- low-density amorphous InGaZnO₄ (5.53 g/cm³), O atom (bonded to 2 Ga and 1 Zn; 2.48 Å from the defect) at an O vacancy holding one H (charge +1; as H on metal; the missing O was bonded to 3 Ga and 1 Zn; nearest metals Ga at 2.1 Å, Zn at 2.2 Å, Ga at 2.4 Å, Ga at 2.5 Å and Ga at 3.1 Å): LAK on r²SCAN geometries (remark: such values missed their lab check; a learned potential made the glass; the structure isn't a minimum in HSE06) ¹⁷O NMR quadrupolar coupling parameter C_Q 5.01 MHz